Relaxed structures from a DFT study of these cases:
- solid Ca(C5Me5)2(thf)2; molecular crystal, hypothetical packing copied from the Sr analogue
- gaseous Ca(C5Me5)2(thf)2; hypothetical packing copied from the Sr analogue

They can include metastable forms, forms that only their symmetry keeps from distorting, and reference structures, such as a clean host or a free molecule. Many lattices were held, and may come from another functional.

The crystal (CaC28H46O2), relaxed in rev-vdW-DF2 with the lattice free:
{"group": "C2/c", "cell": {"a": 21.858, "b": 20.254, "c": 15.383, "beta": 130.76}, "sites": [["C", "8f", 0.0109, 0.4169, 0.5423], ["C", "8f", 0.0381, 0.2883, 0.6851], ["C", "8f", 0.0552, 0.2329, 0.1787], ["C", "8f", 0.0628, 0.3585, 0.5687], ["C", "8f", 0.076, 0.3018, 0.6336], ["C", "8f", 0.0822, 0.1844, 0.1331], ["C", "8f", 0.0917, 0.393, 0.4368], ["C", "8f", 0.1001, 0.3474, 0.5209], ["C", "8f", 0.1032, 0.2966, 0.2023], ["C", "8f", 0.1071, 0.4525, 0.8213], ["C", "8f", 0.1084, 0.0186, 0.0474], ["C", "8f", 0.1106, 0.1508, 0.9379], ["C", "8f", 0.1225, 0.2558, 0.6279], ["C", "8f", 0.1275, 0.0737, 0.358], ["C", "8f", 0.1288, 0.0053, 0.3139], ["C", "8f", 0.1368, 0.1849, 0.6661], ["C", "8f", 0.1376, 0.2839, 0.5582], ["C", "8f", 0.1545, 0.2781, 0.1706], ["C", "8f", 0.1754, 0.2479, 0.5184], ["C", "8f", 0.1824, 0.0493, 0.0759], ["C", "8f", 0.1826, 0.1085, 0.0256], ["C", "8f", 0.1899, 0.437, 0.8638], ["C", "8f", 0.2025, 0.1091, 0.3918], ["C", "8f", 0.2078, 0.0059, 0.3358], ["C", "8f", 0.2111, 0.4559, 0.294], ["C", "8f", 0.2152, 0.3331, 0.9829], ["C", "8f", 0.2383, 0.4788, 0.8553], ["C", "8f", 0.2387, 0.3831, 0.9372], ["Ca", "8f", 0.2226, 0.3645, 0.7474], ["H", "8f", 0.0102, 0.2416, 0.3854], ["H", "8f", 0.0249, 0.3062, 0.8711], ["H", "8f", 0.0275, 0.431, 0.0491], ["H", "8f", 0.0278, 0.4067, 0.3663], ["H", "8f", 0.0296, 0.4063, 0.9401], ["H", "8f", 0.0365, 0.235, 0.6977], ["H", "8f", 0.042, 0.1873, 0.0387], ["H", "8f", 0.0454, 0.4616, 0.592], ["H", "8f", 0.0549, 0.1305, 0.915], ["H", "8f", 0.057, 0.0193, 0.9537], ["H", "8f", 0.0615, 0.4149, 0.7628], ["H", "8f", 0.0627, 0.338, 0.1498], ["H", "8f", 0.0694, 0.3118, 0.7692], ["H", "8f", 0.0703, 0.2145, 0.2581], ["H", "8f", 0.0717, 0.101, 0.2906], ["H", "8f", 0.0768, 0.0002, 0.7215], ["H", "8f", 0.0803, 0.1607, 0.6352], ["H", "8f", 0.0842, 0.4999, 0.7752], ["H", "8f", 0.087, 0.0434, 0.0872], ["H", "8f", 0.0877, 0.1328, 0.1592], ["H", "8f", 0.1002, 0.1542, 0.8573], ["H", "8f", 0.1075, 0.4562, 0.8936], ["H", "8f", 0.1132, 0.3701, 0.396], ["H", "8f", 0.1164, 0.2021, 0.9668], ["H", "8f", 0.1187, 0.0335, 0.5744], ["H", "8f", 0.1232, 0.2912, 0.0804], ["H", "8f", 0.1248, 0.44, 0.4754], ["H", "8f", 0.1282, 0.0354, 0.8606], ["H", "8f", 0.1313, 0.069, 0.4327], ["H", "8f", 0.1419, 0.311, 0.2932], ["H", "8f", 0.1428, 0.2013, 0.4736], ["H", "8f", 0.159, 0.1564, 0.6305], ["H", "8f", 0.1739, 0.4288, 0.3073], ["H", "8f", 0.174, 0.4595, 0.1998], ["H", "8f", 0.1743, 0.2778, 0.4577], ["H", "8f", 0.1757, 0.3557, 0.9962], ["H", "8f", 0.1806, 0.1776, 0.7601], ["H", "8f", 0.1824, 0.2898, 0.9269], ["H", "8f", 0.1942, 0.1615, 0.3685], ["H", "8f", 0.2059, 0.021, 0.7723], ["H", "8f", 0.2155, 0.2989, 0.227], ["H", "8f", 0.231, 0.1863, 0.9336], ["H", "8f", 0.2371, 0.0762, 0.6738], ["H", "8f", 0.239, 0.234, 0.5888], ["H", "8f", 0.2417, 0.4874, 0.0769], ["H", "8f", 0.246, 0.3964, 0.5153], ["O", "8f", 0.1623, 0.2066, 0.1819], ["O", "8f", 0.2221, 0.0753, 0.3292]]}

A free molecule (28 C, 1 Ca, 46 H and 2 O atoms), relaxed in rev-vdW-DF2:
77
pbc="F F F"
H 1.377 -4.623 -0.131
H 1.892 -3.709 1.294
H 2.278 -3.118 -0.336
H -0.499 -4.668 -1.99
H 0.573 -3.376 -2.553
H -1.16 -3.317 -2.929
H -0.87 -2.387 3.506
H 0.474 -1.316 3.081
H 0.679 -3.074 3.003
H -4.002 -2.68 -0.817
H -3.05 -2.445 -2.294
H -3.545 -1.047 -1.321
H -3.813 -2.116 1.688
H -3.35 -0.432 1.431
H -2.692 -1.333 2.815
H -2.35 2.012 -3.703
H -2.141 3.039 -2.278
H -2.903 1.441 -2.126
H 0.292 3.371 -0.065
H -0.32 4.039 -1.587
H 1.421 3.866 -1.334
H -1.26 -0.052 -4.94
H -2.137 -0.819 -3.607
H -0.661 -1.569 -4.246
H 3.574 1.474 -2.631
H 3.446 0.687 -1.056
H 3.099 2.424 -1.213
H 1.477 -1.774 -3.901
H 2.571 -1.568 -2.519
H 2.786 -0.58 -3.97
H -3.176 1.842 0.998
H -2.048 2.664 -0.13
H -0.161 0.813 2.919
H -1.948 0.757 3.031
H 3.656 -0.553 0.895
H 2.434 -1.626 1.654
H 1.301 2.245 1.573
H 2.962 1.963 0.964
H -1.512 4.325 1.522
H -3.002 3.791 2.326
H -1.615 2.909 4.067
H -0.164 3.25 3.101
H 2.868 -0.685 3.822
H 4.379 -0.096 3.1
H 3.488 2.116 3.312
H 1.915 1.449 3.799
O -1.155 1.37 1.199
O 1.766 0.269 1.208
C 1.491 -3.601 0.274
C -0.432 -3.574 -2.147
C -0.034 -2.259 2.799
C -3.179 -2.09 -1.263
C -2.96 -1.416 1.751
C -2.089 1.997 -2.63
C 0.45 3.374 -1.161
C -1.126 -0.607 -3.991
C 2.971 1.447 -1.704
C 2.019 -1.023 -3.308
C -2.192 2.339 0.904
C -1.088 1.332 2.646
C 2.837 -0.609 1.636
C 2.176 1.588 1.643
C -2.025 3.453 1.952
C -1.168 2.799 3.069
C 3.284 -0.075 3.008
C 2.722 1.371 3.055
C 0.176 -2.87 0.262
C -0.695 -2.838 -0.866
C -0.517 -2.3 1.375
C -1.916 -2.227 -0.463
C -1.807 -1.899 0.92
C -0.724 1.401 -2.419
C 0.41 2.013 -1.797
C -0.293 0.186 -3.028
C 1.531 1.158 -2.009
C 1.096 0.029 -2.764
Ca -0.094 -0.253 -0.371
